{"compound": "ZnO (zinc oxide)", "space_group": "P6_3mc", "system": "H interstitial at the c-type screw TD, pure screw, b = [0001] along its own line, minimum-energy core found, single defect in a cell 10.4 Å long along the line", "method": "r2SCAN", "distance between H and its closest neighboring atom at the core, charge +1 [angstrom]": 1.03, "net atomic charge of H at the dislocation core from Löwdin population analysis, charge state +1 [e]": 0.34, "lowest-energy site to core center distance (q = +1) [angstrom]": 0.2, "Voronoi excess volume, before segregation, of its most favourable core site at charge +1 [%]": 1.8}